At the DFT-LDA level, KPbSb (P63mc) (remark: doubtful: the gap is so narrow that the bands may be inverted) shows a conduction-band effective mass of 0.22 m₀. According to GFN1-xTB (tight binding), Ga5AlP4As2 (P3m1) (uniaxially strained by -2% along [11-20]) has a cell volume per atom of 23.6 Å³ per atom. According to DFT (PBEsol), TlPSSe2 (Immm) (in the CsPSSe2 lattice) has a theoretical minimum direct band gap of 1.071 eV. At the HSE06 hybrid DFT level, YHfIr2Al (I-4m2) shows an E_f of -0.98 eV atom⁻¹. According to DFT (PBEsol), CdSnTeO6 (P312) has an E_f of -1.31 eV atom⁻¹. According to DFT-LDA, TaPd2 (I4/mmm) has a theoretical band gap of 0.00 eV. At the HSE06 hybrid DFT level, Rb2TiCl4Br2 (I4/mmm) (remark: doubtful: it includes the strain energy of another functional's geometry) shows an E_f of -1.87 eV atom⁻¹. According to DFT (PBEsol), V4SiC2P (P-6m2) has a resistivity ρ at 300 K of 29.2 micro-ohm cm. According to DFT (PBEsol), BaTiAs2O8 (P-3) (remark: doubtful) has a conduction-band effective mass of 2.13 m₀. At the MACE-MPA-0 (machine-learned potential) level, VMo (P4/nmm) shows a B_0 of 257 GPa. According to HSE06 hybrid DFT, Na2CuTaS4 (I-42m) has a theoretical band gap of 2.16 eV. According to DFT (PBEsol), ordered PbSe0.8Te0.2 (C2/m) has an E_f of -0.50 eV atom⁻¹. According to LDA+U, Cu2ZnSnS4 (I-4) (-1.2% biaxial strain in the (001) plane) has a theoretical band gap of 0.52 eV. At the DFT (PBEsol) level, Sc3Ni2Zn (P4/mmm) (-2.4% biaxial strain parallel to (100)) shows a theoretical band gap of 0.00 eV. At the OFR2 level, Hf2PdAl3 (R-3m) (in the Hf2NiAl3 lattice) shows an electronic DOS in a window of about ±0.2 eV centered on the Fermi energy of 0.815 states/eV per atom. According to DFT (PBEsol), EuPdGe3 (I4mm) has a density of 8.090 g/cm3, a mean nearest-neighbour distance of 2.610 Å, a lattice parameter along the a axis of 4.428 Å, a lattice constant c of 9.972 Å and an average nearest-neighbor distance at the 5-coordinate Pd site of 2.461 Å. In the lab, it shows a = 4.446, c = 10.153 Å (BaNiSi3 type). According to r2SCAN meta-GGA, LaPt2GaGe (I4mm) has an E_f of -0.97 eV atom⁻¹. According to optB88-vdW, ordered ZnS0.5Se0.25Te0.25 (I-4) has a theoretical band gap of 1.29 eV. According to TPSSh, chalcopyrite CuAlS2 (I-42d) has a theoretical minimum direct band gap of 2.741 eV. Experiment gives it a band gap of 3.5 eV (chalcopyrite, 298 K). According to rVV10, Ca2PF (Pmmn) (+1% biaxial strain parallel to (001)) has a cell volume per atom of 21.5 Å³ per atom. At the PBE0 level, ordered Ga0.25Al0.75P0.75As0.25 (Pm) shows a theoretical minimum direct band gap of 2.838 eV. At the DFT (PBEsol) level, Na2TlNbO4 (I-42m) ((001)-plane biaxial strain: -3%, cell clamped out of plane) (remark: without LO-TO splitting) shows a highest optical phonon frequency at Γ of 810 cm-1. According to DFT (PBEsol), Mg2AlB6 (R-3m) has a theoretical band gap of 0.00 eV. According to HSE06 hybrid DFT, TiMoNi2Zn2 (P-3m1) has an electronic DOS in a window of about ±0.2 eV centered on the Fermi energy of 0.188 states/eV per atom, a VRH shear modulus G of 84.69 GPa, a VRH-averaged elastic modulus E of 218.9 GPa, a c11 of 309.4 GPa, a c12 of 119.7 GPa and a c13 of 82.74 GPa. At the r2SCAN meta-GGA level, L12 MnNi3 (Pm-3m) (+2% uniaxial strain along [110], other dimensions held) shows a mean nearest-neighbour distance of 2.509 Å, a d_min(Mn–first shell) of 2.509 Å and a distance from manganese to the furthest atom in its first coordination sphere of 2.559 Å. According to vdW-DF3-opt1, CsHF (C2/m) has a cell volume per atom of 21.6 Å³ per atom. At the r2SCAN meta-GGA level, PdCl4 (I41md) shows a cell volume per atom of 22.9 Å³ per atom. At the r2SCAN+D3(BJ)-ATM level, Hf2NbSe2Te4 (P3m1) shows an E_f of -0.99 eV atom⁻¹. According to DFT (PBEsol), Ag9Cu (P4/mmm) has a softest optical mode frequency at q = 0 (negative if unstable) of 35.88 cm-1. At the DFT (PBEsol) level, YV2Al4 (I4/mmm) (in the YNb2Al4 lattice) shows a resistivity ρ at 300 K of 41.4 micro-ohm cm. At the MACE-MPA-0 (machine-learned potential) level, Nb4Mo3Pt (Pmmm) (+1.5% biaxial strain parallel to (001)) shows a cell volume per atom of 17.1 Å³ per atom. According to SevenNet-0 (machine-learned potential), ScNi4Cu (F-43m) has an E_f of -0.31 eV atom⁻¹.